According to LAK on r2SCAN geometries, an O atom (bonded to 3 In; 2.70 Å from the defect) at interstitial H (charge +1; as a hydroxyl; nearest metals In at 2.6 Å, In at 2.6 Å, Zn at 2.8 Å, In at 2.8 Å and Zn at 3.0 Å) in low-density a-InGaZnO₄ model with ρ = 4.75 g·cm⁻³ (remark: such values missed their lab check; a learned potential made the glass) has a quadrupole coupling C_Q of ¹⁷O of 3.81 MHz.

At the DFT-r2SCAN level, wurtzite-type GaN with calcium substituted on 12.5% and hafnium on 12.5% of the cation sites (no applied stress, one SQS realization with cell contents Ga₃₆Ca₆Hf₆N₄₈, uniformly poled (one domain)) (remark: not checked against measurements) shows a piezoelectric constant e33 of 1.27 C/m², a piezoelectric constant e31 of -0.44 C/m², a piezoelectric constant e15 of -0.25 C/m² and a piezoelectric constant e31,f of a clamped film of -0.99 C/m².

At the DFT-HSE06 level, tetragonal (P42/nmc) HfO2 with N on 3.12% of the anion sites and F on 3.12% of the anion sites (stress-free, Hf32O60N2F2 cell) (remark: not checked against measurements; the tetragonal cell is distorted, and is tetragonal only on average) shows a shortest edge of the pseudocubic cell of 5.071 Å, a middle edge of the pseudocubic cell of 5.100 Å and a longest edge of the pseudocubic cell of 5.206 Å.

According to B2GP-PLYP-D3(BJ)//ωB97X-D3(BJ), the gas-phase dissociative electron attachment e⁻ + GaCl2(NEtMe) → GaCl2⁻ + NEtMe (remark: not checked against measurements) has a thermochemical threshold energy at 0 K of 0.20 eV.

At the PBEsol on HSE06 geometries level, N on O's site in HfO2 (Pca21) (charge 0, spin 1/2, on the O site with 3 Hf at a mean 2.10 Å, about C1 symmetry, nucleus: N with 3 Hf at 2.10 to 2.18 Å, part of the defect and with the most spin) (remark: the electron may be partly the host's own) shows an isotropic ¹⁴N hyperfine coupling a of 15.2 MHz, an axial ¹⁴N hyperfine coupling b (A∥ = a + 2b) of 33.2 MHz, a quadrupole coupling eQVzz/h of ¹⁴N of 5.67 MHz and a net spin on the atom (in its Voronoi cell) of 0.756 electrons.

At the rev-vdW-DF2 level, the conversion of molecularly adsorbed H₂ to 2 surface-bound H atoms on Si-terminated MoSi₂(112) (tetragonal phase, preadsorbed H areal density 9.7 nm⁻²) (in-plane cell area 1.24 nm²) (remark: not checked against measurements; the surface itself rearranges) shows a reaction energy (each species adsorbed separately) of 0.09 eV.

According to r2SCAN+rVV10, one H2O molecule in SiO₂ (amorphous, low density) (lowest-energy solute site in one amorphous cell, centred 3.02 Å from the nearest atom of the solute-free host, minimum solute–host separation r(H–O) = 2.21 Å) (remark: not checked against measurements; the glass is a bond-switching model) has a solution energy (from the free gas, negative if bound) of -0.50 eV and a zero-point correction to the solution energy of 0.07 eV.

At the DFT (LDA) level, t-phase Hf₀.₅Zr₀.₅O₂ (space group P42/nmc) with 12.5 cation% Y and 12.5 cation% Ta (stress-free, Hf₁₂Zr₁₂Y₄Ta₄O₆₄ SQS supercell, one configuration) (remark: not checked against measurements) shows a mean optical permittivity of 5.35.

According to r2SCAN+rVV10, a substitutional silicon impurity at the germanium site in α-GeSe (#62) has a Bader charge of the Si atom (defect charge 0) of 1.01 e.

At the DFT-HSE06 level, a substitutional magnesium impurity in Si (μ_tot(q = 0) = 2 μB, μ_tot(q = -1) = 1 μB) (remark: the spin is unsure) shows a transition level above valence band (0/-1) of 0.46 eV and a transition level below conduction band (0/-1) of 0.68 eV.

According to rev-vdW-DF2, the reaction Ni(CH2CHCH2)(Cp)* → Ni(cyclo[CCHCHCHCH])(CH2CHCH2)* + H* on Al/Ni-terminated NiAl(110) precovered with 12.8 Al per nm² (in-plane cell area 0.94 nm²) (remark: this method missed its lab check on clean surfaces' barriers) has an activation barrier from the adsorbed reactant of 1.13 eV and an energy of the transition state relative to the gas-phase reactant of 0.36 eV.

At the ωB97M-V/SMD//B3LYP-D4 level, the third transition state in the aqueous cleavage of the Si-N bond of Si(CH3)(NH2)2-NHSiH3 (a cluster model of SiCN) by HF with H3O⁺ (3 further explicit waters, etchant at 1 mol/L, its parts already together, associative path; at this point: H transfer) shows a Si-N Wiberg bond order (bond to the leaving group) of 0.64, an intrinsic atomic orbital charge on the central Si of 1.71 e and an intrinsic atomic orbital charge on the leaving N of -1.06 e.

At the r2SCAN on PBEsol geometries level, randomly placed interstitial C atoms in CoSi₂ (#225) (c = 12.1/100 per lattice site, initialized at the position found in a DFT site search) (remark: the interstitials may not be on their most stable site; the lattice partly rebuilt itself on relaxing; some light atoms bonded to each other; not fully relaxed) shows a rough share of the projected density of states at the Fermi level (on Co) of 72 %, a rough share of the projected density of states at the Fermi level (on Si) of 20 % and a rough share of the projected density of states at the Fermi level (on C) of 8 %.

According to HSE06 on r2SCAN geometries, a Zn atom (bonded to 4 O; 3.68 Å from the defect) at interstitial H (charge +1; as a hydroxyl; nearest metals Zn at 2.4 Å, Ga at 2.5 Å, Zn at 2.6 Å, Zn at 2.8 Å and Zn at 2.9 Å) in amorphous In-Ga-Zn oxide (In:Ga:Zn = 1:3:6) (remark: such values missed their lab check; a learned potential made the glass; the sign means little, as η is near 1) has a quadrupole coupling C_Q of ⁶⁷Zn of 24.8 MHz.

At the B3LYP-D4/C-PCM level, TS1 for Si–N bond cleavage in Si(NHSiH₃)₂F–NHSiH₃ (silicon nitride cluster model) by OH⁻ in water (3 further explicit waters, etchant at 1 mol/L, associative path; at this point: Si-O forms and H transfer) shows a Si-N distance (bond to the leaving group) of 1.714 Å, a magnitude of the imaginary frequency of 111 cm-1, a Si-O distance (forming bond) of 2.333 Å and an angle between the forming bond and the bond to the leaving group of 85 degrees.

At the r2SCAN with semicore states level, an O atom (bonded to 1 In and 2 Ga at 1.89 to 2.11 Å) in amorphous In-Ga oxide (In:Ga = 1:2) (defect-free, quenched sample 1) (remark: such values missed their lab check; a learned potential made the glass) shows a quadrupole coupling C_Q of ¹⁷O of 4.56 MHz.

According to DFT-HSE06, a Si dangling bond (backed by three Si, a centre of the Pb family) near the interface of SiO₂ on (110) silicon (model 2) (located in Si, interface 1 at a distance of 1.2 Å) (remark: one site in one model) has a net spin moment (charge state +1) of 0.00 μB, a length of the Si atom's shortest bond, to Si (charge state +1) of 2.341 Å and an intrinsic atomic orbital (IAO) charge of the Si atom (charge state +1) of 0.13 e.

According to rev-vdW-DF2, MoO(NH)Cl₂*-to-MoO(HCl)NCl* conversion on Mo/N-terminated beta-Mo₂N(001) (remark: this method puts whole depositions too far uphill; a bond is so stretched that an adsorbate may be little more than its pieces) has a reaction energy (each species adsorbed separately) of 2.14 eV.

According to r2SCAN on r2SCAN+rVV10 geometries, the reaction Si-H + H2O → Si-OH + H2 of one molecule with one Si-H bond in amorphous SiN:H network in which H makes up 20% of the atoms (Si₄₄N₆₂H₂₆ cell) (one representative 1.47 Å bond, attacked Si coordinated by 1 H and 3 N, leaving H by 1 Si) (remark: barely checked against measurements; the glass is a bond-switching model; probably about 0.2 eV too low, to judge by coupled cluster on molecules) has a transition-state energy (relative to the free gas and the empty glass) of 1.68 eV and an activation barrier (from the molecule's lowest state beside the bond) of 2.26 eV.

At the PBE0-D3(BJ) level, the gas-phase reaction MnCp(CO)2(PH3) → MnCp(CO)2 + PH3 (remark: this method missed its lab check; a ground state's spin is unsure) shows a bond dissociation enthalpy at 298 K of 145.0 kJ/mol and a reaction entropy at 298 K and 1 bar of 176 J/(mol K).

At the transition-state theory on rev-vdW-DF2//r2SCAN+rVV10 level, MoO2Cl2 adsorbed on a full inhibitor layer of methanethiol (bound by MeSH → CH3S* + ½ H2; 7.8 per nm²) on clean (110) facet of Mo (A = 1.54 nm² per cell) (remark: not checked against measurements; the adsorbed precursor is ionized, so this holds only at about one per cell; with estimated vibrations) shows a Arrhenius activation energy of molecular desorption (400 °C) of 0.84 eV, a log10 of the rate constant of molecular desorption in s⁻¹ (250 °C) of 8.3, a log10 of the rate constant of molecular desorption in s⁻¹ (400 °C) of 10.2 and a log10 of the rate constant of molecular desorption in s⁻¹ (550 °C) of 11.3.

At the rev-vdW-DF2 level, Cu(CH3N(CH3)CH2CH(CH2)O)(dmap) adsorbed on Al-terminated θ-CuAl2(001) (dmap: 1-dimethylamino-2-propoxide) (remark: a bond is so stretched that an adsorbate may be little more than its pieces) shows a longest C-O bond length within the adsorbate of 1.43 Å, a Cu-N bond length within the adsorbate of 2.14 Å and a longest C-N bond length within the adsorbate of 1.50 Å.

According to PBEsol (partly with r2SCAN force constants) + T-matrix and Boltzmann transport, a substitutional silicon impurity at the aluminum site in AlSb (q = +1, defect density 1×10²⁰ cm⁻³, without phonon-carrier scattering) (remark: the same calculation in r2SCAN missed its lab check on dopants that give free carriers; the defect's scattering is probably a little low) has a reduction of the lattice thermal conductivity at 300 K of 15 % and an added thermal resistivity at 300 K of 4.4 m K/kW.

At the ωB97X-D3(BJ) level, gaseous MoO2(C2H5)Cl shows a dipole moment of 2.95 D.

According to rev-vdW-DF2, the reaction SiI2* → SiI* + I* on Si-terminated ZrSi2(021) (axes c < a < b) (remark: this method missed its lab check; the top lies below the separated reactants or products) has an activation barrier from the adsorbed reactant of -0.05 eV and an energy of the transition state relative to the gas-phase reactant of -2.59 eV.

According to DD-PBE0 on HSE06 geometries, Al on La's site in hexagonal La2O3 (P-3m1) (charge +1, spin 1/2, about Cs symmetry, nucleus: Al with 4 O at 1.80 to 1.81 Å, part of the defect, 3.39 Å from the atom with the most spin) has a quadrupole coupling eQVzz/h of ²⁷Al of 8.04 MHz and a net spin on the atom (in its Voronoi cell) of -0.003 electrons.

At the ωB97X-D3(BJ) level, gaseous Ga(N(CH3)2)(CH3)2 shows a dipole moment of 0.15 D.

At the rev-vdW-DF2 level, Ta(NH)Br₅ on N-terminated ε-TaN(101̄1) (remark: some starts fell apart, so it may be short-lived) shows a shortest bond from adsorbate Ta to surface Ta of 3.33 Å, a shortest bond from adsorbate Br to surface Ta of 2.57 Å, a shortest bond from adsorbate N to surface Ta of 2.11 Å, a longest Ta-Br bond length within the adsorbate of 2.82 Å, a Ta-N bond length within the adsorbate of 2.06 Å and a N-H bond length within the adsorbate of 1.03 Å.

According to rev-vdW-DF2//r2SCAN+rVV10, the reaction O(surface) + 2 HF(g) → 2 F(surface) + H2O(g) on rearranged configuration of F-bearing a-Al₂O₃ after F-for-O substitution (3.6 O nm⁻², 2 F per O) (surface area of 1.11 nm² per cell) (remark: not checked against measurements; a rebuilt layer, which a real surface needn't reach; one patch of a glass that a learned potential made) has a mean reaction energy (from zero up to this coverage) of -1.40 eV and a mean reaction energy (from 2.7 per nm² up to this coverage) of -1.18 eV.

According to DFT-r2SCAN, an O atom (neighbours Zn at 1.90 Å (which has 4 O), Zn at 2.05 Å (5 O), In at 2.11 Å (5 O); 2.38 Å from the defect) at interstitial H (charge 0; as H on metal; nearest metals Zn at 1.8 Å, Zn at 1.8 Å, Ga at 3.1 Å, In at 3.1 Å and Zn at 3.2 Å) in amorphous indium gallium zinc oxide with an atomic ratio of In:Ga:Zn = 1:1:4 (remark: a learned potential made the glass; the structure isn't a minimum in HSE06; this form is never the stable one in HSE06) has a net s spin on the atom (in its PAW sphere) of 0.005 electrons and a net p spin on the atom (in its PAW sphere) of 0.159 electrons.

According to RPBE, the 56.4°[111] (5̄ 9 4̄)/(1̄8 7 11) ATGB in fcc Cu (remark: not checked against measurements; a lower structure may exist; sensitive to the k-points; may depend on the cell's size) has a grain boundary energy of 0.69 J/m².

At the PBE0-D3(BJ)/SMD//B3LYP-D4 with 12 explicit outer waters level, ligand exchange in water ([Zn(CH₂N₅)(H₂O)₅]⁺ + CH₂N₅⁻ ⇄ [Zn(CH₂N₅)₂(H₂O)₄] + H₂O) (ligand, in any protonation state: 5-aminotetrazolate) (remark: the same calculation in ωB97M-V/SMD missed its lab check; the method's mean absolute error on like measurements is 2.2 log units) shows a log10 of the binding constant at 25 °C of 2.6.